First-principles data

Q: What does r2SCAN meta-GGA give for the (10-11) surface of V2Ru3In (P-3m1)?
A: The surface energy is 1.98 J/m2.

Q: What does r2SCAN meta-GGA give for a monoclinic Ca8Ta11AsO38(101) slab (P2)?
A: The surface energy is 1.03 J/m2.